Compound	Space group	Functional	Remark	Elastic stiffness constant C11 [GPa]	Elastic stiffness constant C12 [GPa]	Elastic stiffness constant C13 [GPa]	Elastic stiffness constant C33 [GPa]	Elastic stiffness constant C44 [GPa]
AlLaO3	P3m1, #156	r2SCAN	doubtful: the cell is unstable against strain in DFT	159.2	134.8	58.40	73.83	30.98